According to LAK on r2SCAN geometries, an In atom (with a share of the trapped electrons; neighbours O at 2.14, 2.15 and 2.20 Å; nearest metal Ga at 2.77 Å; 1.7 Å from the defect) at an O vacancy holding one H (charge -1; as H on metal; the missing O was bonded to 2 In and 1 Ga; nearest metals Ga at 1.6 Å, In at 1.7 Å, In at 2.4 Å, Zn at 3.3 Å and Zn at 3.7 Å) in amorphous In-Ga-Zn oxide (In:Ga:Zn = 5:1:6) (remark: such values missed their lab check, which had only other elements; a learned potential made the glass; it may ionize in a larger cell; metals trap two of the electrons, and in HSE06 such forms are almost never as stable as charge +1) has a ¹¹⁵In quadrupole coupling C_Q (eQV_zz/h) of 309 MHz and an EFG asymmetry parameter η of 0.48.

At the r2SCAN level, an In atom (bonded to 6 O; 2.50 Å from the defect) at interstitial H (charge -1; as a hydroxyl; nearest metals Ga at 2.4 Å, In at 2.5 Å, Ga at 2.7 Å, Zn at 2.7 Å and In at 2.7 Å) in non-crystalline In–Ga–Zn oxide with [In]:[Ga]:[Zn] = 2:1:1 (remark: such values missed their lab check, which had only other elements; a learned potential made the glass; metals trap two of the electrons, and in HSE06 such forms are almost never as stable as charge +1; includes a lasting rearrangement of the glass) shows a ¹¹⁵In quadrupole coupling C_Q (eQV_zz/h) of -75 MHz and an EFG asymmetry parameter η of 0.71.

According to r2SCAN, an In atom (neighbours O at 2.04, 2.07, 2.08, 2.29 and 2.35 Å; nearest metal Zn at 3.09 Å; 2.56 Å from the defect) at an O vacancy (charge +2; the missing O was bonded to 2 In and 2 Zn; nearest metals In at 2.1 Å, Zn at 2.4 Å, In at 2.6 Å, Zn at 2.8 Å and Zn at 2.8 Å) in non-crystalline In–Ga–Zn oxide with [In]:[Ga]:[Zn] = 5:1:3 (remark: such values missed their lab check, which had only other elements; a learned potential made the glass; includes a lasting rearrangement of the glass) has a ¹¹⁵In quadrupole coupling C_Q (eQV_zz/h) of 257 MHz and an EFG asymmetry parameter η of 0.55.

At the LAK on r2SCAN geometries level, an In atom (with a share of the trapped electrons; neighbours O at 2.20, 2.22, 2.23 and 2.40 Å; nearest metal In at 2.94 Å; 3.37 Å from the defect) at interstitial H (charge -1; as a hydroxyl; nearest metals In at 2.4 Å, In at 2.7 Å, In at 2.7 Å, In at 3.3 Å and In at 3.4 Å) in amorphous indium zinc oxide with an atomic In:Zn ratio of 2:1 (remark: such values missed their lab check, which had only other elements; a learned potential made the glass; it may ionize in a larger cell; metals trap two of the electrons, and in HSE06 such forms are almost never as stable as charge +1) shows a ¹¹⁵In quadrupole coupling C_Q (eQV_zz/h) of 220 MHz and an EFG asymmetry parameter η of 0.53.

At the HSE06 on r2SCAN geometries level, an In atom (neighbours O at 2.07, 2.10, 2.12, 2.30 and 2.32 Å; nearest metal In at 3.18 Å; 1.93 Å from the defect) at an O vacancy (charge +2; the missing O was bonded to 2 In and 1 Ga; nearest metals In at 1.9 Å, In at 2.3 Å, Ga at 2.6 Å, Ga at 3.1 Å and In at 3.2 Å) in amorphous indium gallium oxide with an atomic In:Ga ratio of 1:1 (remark: such values missed their lab check, which had only other elements; a learned potential made the glass) shows a ¹¹⁵In quadrupole coupling C_Q (eQV_zz/h) of -309 MHz and an EFG asymmetry parameter η of 0.74.

At the HSE06 on r2SCAN geometries level, an In atom (bonded to 5 O at 1.99 to 2.30 Å) in amorphous In-Ga-Zn oxide (In:Ga:Zn = 1:2:1) (defect-free, quenched sample 8) (remark: such values missed their lab check, which had only other elements; a learned potential made the glass; the sign means little, as η is near 1) shows a ¹¹⁵In quadrupole coupling C_Q (eQV_zz/h) of -324 MHz.

According to LAK on r2SCAN geometries, an In atom (bonded to 6 O; 2.98 Å from the defect) at interstitial H (charge -1; as a hydroxyl; nearest metals Zn at 2.3 Å, Zn at 2.4 Å, Ga at 2.6 Å, In at 2.6 Å and In at 3.0 Å) in non-crystalline In–Ga–Zn oxide with [In]:[Ga]:[Zn] = 1:3:2 (remark: such values missed their lab check, which had only other elements; a learned potential made the glass; metals trap two of the electrons, and in HSE06 such forms are almost never as stable as charge +1) has a ¹¹⁵In quadrupole coupling C_Q (eQV_zz/h) of -112 MHz.

At the HSE06 on r2SCAN geometries level, an In atom (bonded to 5 O; 2.98 Å from the defect) at interstitial H (charge -1; as H on metal; nearest metals In at 1.8 Å, In at 2.0 Å, In at 3.0 Å, In at 3.4 Å and Ga at 3.5 Å) in amorphous indium gallium oxide with an atomic In:Ga ratio of 2:1 (remark: such values missed their lab check, which had only other elements; a learned potential made the glass; usually not the lowest form at this charge; includes a lasting rearrangement of the glass) shows a ¹¹⁵In quadrupole coupling C_Q (eQV_zz/h) of 230 MHz.